Calculated properties

Within r²SCAN, a neutral gold vacancy defect (next to 3 Al, 3 Au and 3 Ga) in Au3GaAl2 in P2_1/m (24-atom cell, from the pure elements) is found to have a formation energy E_f of 1.04 eV.